{"formula": "surface-hydroxylated α-Al₂O₃(0001) with bridge-bonded OH at an areal density of 15.3 nm⁻²", "case": "band of the scissor of CH2 bonded to two C (one mode per cell) at the reacting site after the step O-H* + Ru(EtCp)2 → O-Ru(EtCp)* + EtCpH, 1.4 nm² per periodic cell", "xc": "rev-vdW-DF2", "remark": "such values missed their lab check in r2SCAN+rVV10; the product may have lower forms", "harmonic vibrational wavenumber ν̃ [cm⁻¹]": 1414}
{"formula": "α-cristobalite SiO₂(101) slab bearing 4.9 single silanols (≡Si-OH) per square nanometer of surface", "case": "band of the antisymmetric Si-O stretch of O bonded to two Si (one mode per cell) at the reacting site after the step O-SiMe3* + SiH2(NEt2)2 → O-SiH2(NEt2)* + SiMe3(NEt2) (earlier: SiMe3(NMe2) binds at O-H and loses NMe2 as HNMe2), 1.6 nm² per periodic cell", "xc": "r2SCAN+rVV10", "remark": "such values missed their lab check in r2SCAN+rVV10; the product may have lower forms", "harmonic vibrational wavenumber ν̃ [cm⁻¹]": 1141, "harmonic frequency with H replaced by D [cm⁻¹]": 1134}
{"formula": "Ru(0001)-(2×2)-O (hcp hollow, 1/4 ML)", "case": "band of the bend of CH bonded to two C and Pt (the 6th highest in wavenumber of 7 such; 2 modes per cell) at the reacting site after the step Pt(MeCp)Me3 → Pt(MeCp)Me2* + Me*, 1.0 nm² per periodic cell", "xc": "r2SCAN+rVV10", "remark": "such values missed their lab check in r2SCAN+rVV10; the product may have lower forms", "intensity-weighted mean harmonic frequency [cm⁻¹]": 879, "harmonic frequency with H replaced by D [cm⁻¹]": 685}
{"formula": "clean (110) surface of molybdenum", "case": "band of the Al-C stretch of CH3 bonded to Al and Mo (mixed with the Mo-C stretch of CH3 bonded to Al and Mo; one mode per cell) at the reacting site after the step AlMe3 → AlMe2* + Me*, 1.1 nm² per periodic cell", "xc": "r2SCAN+rVV10", "remark": "such values missed their lab check in r2SCAN+rVV10; the product may have lower forms", "harmonic vibrational wavenumber ν̃ [cm⁻¹]": 460}
{"formula": "H-passivated Si(100)-2×1 surface made up of H–Si–Si–H dimers", "case": "band of the C-C stretch of CH bonded to two C and Hf (mixed with the bend of CH bonded to two C and Hf; C-C stretch of CH3 bonded to C; the 3rd highest in wavenumber of 3 such; one mode per cell) at the reacting site after the step Si-H* + Hf(MeCp)2Me(OMe) → Si-Hf(MeCp)2(OMe)* + CH4, 1.2 nm² per periodic cell", "xc": "PBEsol", "remark": "the product may have lower forms", "harmonic vibrational wavenumber ν̃ [cm⁻¹]": 1244}
{"formula": "bare Ir(111)", "case": "band of the bend of IrH bonded to 9 Ir (mixed with the skeletal bend at CH bonded to two C and Ir; the lower in wavenumber of 2 such; one mode per cell) at the reacting site before the step C5H5* + H* → CpH (earlier: CpH dissociates at a bond to H), 1.0 nm² cell", "xc": "PBEsol", "remark": "such values missed their lab check in r2SCAN+rVV10", "harmonic vibrational wavenumber ν̃ [cm⁻¹]": 370}
{"formula": "wurtzite GaN", "case": "defect pair of a S substitutional on N and a Zn substitutional on Ga, charge 0, Cs symmetry, local vibrational mode: the 3rd highest of 3, in a phonon gap", "xc": "PBEsol at r2SCAN's lattice", "remark": "its lab check passed, but had no case like this", "ω_harm [cm⁻¹]": 375}
{"formula": "diamond-cubic Ge", "sg": "Fd-3m", "case": "Al on Ge's site next to interstitial O, at the measured lattice, charge -1, Cs symmetry, local vibrational mode: the 2nd highest of 4", "xc": "RPBE", "harmonic wavenumber for a supercell of 64 lattice sites with single-k-point sampling [cm⁻¹]": 518}
{"formula": "hydroxylated (1̄11) surface of monoclinic HfO₂ with 2.3 terminal OH/nm² and 2.3 bridging OH/nm²", "case": "band of the antisymmetric C-H stretch of CH3 bonded to C (2 modes per cell) at the reacting site after the step O-H* + Ru(EtCp)(dmpd) → O-Ru(EtCp)* + Hdmpd (dmpd = 2,4-dimethylpentadienyl), 1.3 nm² per periodic cell", "xc": "r2SCAN+rVV10", "remark": "such values missed their lab check in r2SCAN+rVV10; the product may have lower forms", "intensity-weighted mean harmonic frequency [cm⁻¹]": 3086, "anharmonic frequency (Morse estimate) [cm⁻¹]": 2961, "harmonic frequency with H replaced by D [cm⁻¹]": 2284}
{"formula": "(0001) face of beta-Si₃N₄ carrying 6.0 OH sites and 6.0 NH sites per nm²", "case": "band of the antisymmetric Si-N stretch of NH bonded to two Si (mixed with the bend of OH bonded to Si; one mode per cell) at the reacting site after the step O-H* + HfCl4 → O-HfCl3* + HCl, 1.5 nm² per periodic cell", "xc": "PBEsol", "remark": "such values missed their lab check in r2SCAN+rVV10; the product may have lower forms", "harmonic vibrational wavenumber ν̃ [cm⁻¹]": 945}
{"formula": "amorphous InGaZnO₄ surface model (OH coverage = 6.9 nm⁻²)", "case": "band of the antisymmetric deformation of CH3 bonded to Al (4 modes per cell) at the reacting site before the step O-H* + O-AlMe2* → (O)2AlMe* + CH4 (earlier: AlMe3 monomer binds at O-H and loses Me as CH4), 1.2 nm² per periodic cell", "xc": "rev-vdW-DF2", "remark": "such values missed their lab check in r2SCAN+rVV10; one small patch, and a learned potential made the glass", "intensity-weighted mean harmonic frequency [cm⁻¹]": 1412}
{"formula": "zinc-blende GaAs", "case": "defect pair of a B substitutional on Ga and a Cu substitutional on Ga, charge -2, Cs symmetry, local vibrational mode: the highest of 3", "xc": "HSE06 at r2SCAN's lattice", "harmonic wavenumber for a supercell of 64 lattice sites with single-k-point sampling [cm⁻¹]": 550}